Simulation summary

aluminum nitride, W_Al center, charge +1, spin 1, about C3v symmetry, nucleus: Al with 4 N at 1.89 to 1.91 Å, 3.26 Å from the atom with the most spin, mean of 3 alike by DD-PBE0 on HSE06 geometries (remark: the isotropic part lacks core polarization) -> isotropic ²⁷Al hyperfine coupling a 9.66 MHz, axial ²⁷Al hyperfine coupling b (A∥ = a + 2b) 1.01 MHz
alpha-aluminum oxide, C_Al–Y_Al pair, charge +2, spin 1/2, about C1 symmetry, nucleus: Al with 6 O at 1.82 to 2.00 Å, 1.82 Å from the atom with the most spin by HSE06 (remark: the isotropic part lacks core polarization) -> isotropic ²⁷Al hyperfine coupling a -30.5 MHz, axial ²⁷Al hyperfine coupling b (A∥ = a + 2b) 1.61 MHz